a-InGaZnO4 at a low density of 5.53 g/cm³, O atom (bonded to 1 In, 1 Ga and 1 Zn; 2.83 Å from the defect) (the higher in coupling of 2 such) at an O vacancy holding two H (charge 0; as two H on metals; the missing O was bonded to 3 In and 1 Ga; nearest metals Ga at 1.9 Å, In at 2.3 Å, In at 2.4 Å, In at 2.8 Å and In at 3.6 Å) / HSE06 on r2SCAN geometries (remark: such values missed their lab check; a learned potential made the glass; includes a lasting rearrangement of the glass; the sign means little, as η is near 1) / ¹⁷O quadrupole coupling constant (C_Q) 4.22 MHz